Calculated properties

| Crystal | Case | Theory | Remark | Result |
|---|---|---|---|---|
| crystalline Ru gate electrode on HfSiO4, with 7 interfacial O atoms per nm² | - | r²SCAN | a learned potential made the glass; this method failed its lab check | metal gate effective work function 5.937 eV |
| HfC(100) grown on Pb2ZrTiO6(100) [perovskite (110)] | - | r²SCAN+rVV10 | this method failed a lab check: work of separation | ideal work of separation 1.46 J m⁻² |
| Cd on BP(110) | - | r²SCAN with HSE06 band edges | this method failed a lab check: a barrier's change between two contacts on one III–V crystal; this method failed a lab check: a barrier's change between two nitrides or other such compounds on Si or Ge | Schottky barrier Φ_n 1.30 eV; Schottky barrier Φ_p 0.65 eV |
| TiW(110) [bcc (110)] grown on TiRe(110) | - | r²SCAN+rVV10 | - | ideal work of separation 6.18 J m⁻²; shortest interatomic distance across the interface 2.59 angstrom; contact potential difference -0.10 eV |
| triclinic HfZrO4(110) [baddeleyite (110)] grown on ScPO4(110) | - | r²SCAN+rVV10 | - | ideal work of separation 0.97 J m⁻²; shortest interatomic distance across the interface 1.97 angstrom; potential step due to the interface dipole -1.35 eV |
| R-3m Ti8C5(01-12) on I4/mmm Sr3Ti2O7(001) | - | r²SCAN+rVV10 with HSE06 band edges | this method failed a lab check: a barrier's change between two metals on one substrate | Schottky barrier Φ_n -0.14 eV; Schottky barrier Φ_p 3.60 eV |
| rhombohedral GeTe(11-20) grown on InF3(10-14) | - | r²SCAN+rVV10 | - | shortest interatomic distance across the interface 1.87 angstrom |
| Ta2GaC(0001) grown on Ag2SeO4(001) | - | r²SCAN+rVV10 | this method failed a lab check: work of separation | ideal work of separation 5.49 J m⁻² |
| Al0.75Ga0.25As/GaAs on GaAs(001) | - | HSE06 with spin–orbit coupling | - | CBO (GaAs relative to Al0.75Ga0.25As) -0.223 eV; VBO (Al0.75Ga0.25As relative to GaAs) -0.434 eV; calculated band gap of Al0.75Ga0.25As 1.961 eV; calculated band gap of GaAs 1.304 eV |
| CuPd(110) on top of O-terminated PdCoO2(0001) | - | r²SCAN+rVV10 | - | ideal work of separation 2.83 J m⁻²; metal–substrate work of adhesion W_a (not exceeding 2σ_metal) 2.83 J m⁻²; contact angle θ 63 deg; vertical distance across the interface 1.94 angstrom |
| SnO(001) grown on rhombohedral MoS2(0001) | - | r²SCAN+rVV10 | - | ideal work of separation 0.29 J m⁻²; shortest interatomic distance across the interface 3.74 angstrom; potential step due to the interface dipole -0.39 eV |
| I4/mmm Rb2CaH4(001) on I-42d AgAlTe2(110) | - | r²SCAN+rVV10 | - | ideal work of separation 0.36 J m⁻²; shortest interatomic distance across the interface 1.62 angstrom; potential step due to the interface dipole -1.98 eV |
| Zn0.9375Mg0.0625Te/AlAs0.1875Sb0.8125 on AlAs0.1875Sb0.8125(110) | - | HSE06 with spin–orbit coupling | this method failed a lab check: barrier for electrons | CBO (AlAs0.1875Sb0.8125 relative to Zn0.9375Mg0.0625Te) -0.147 eV |
| Cd3Mo gate electrode on ZrO2 | - | r²SCAN | a learned potential made the glass; this method failed a lab check: effective work function on HfO₂ | metal gate effective work function 3.887 eV |
| LaSe(100) grown on SiGe(110) | - | r²SCAN+rVV10 | this method failed a lab check: work of separation | ideal work of separation 1.60 J m⁻² |
| Cu as an interstitial at the interface of In0.5Al0.5As on InP(001) | 0.72×10¹⁴ per cm² | r²SCAN | - | interfacial segregation energy relative to bulk InP 0.00 eV; interfacial segregation energy relative to bulk In0.5Al0.5As -0.01 eV |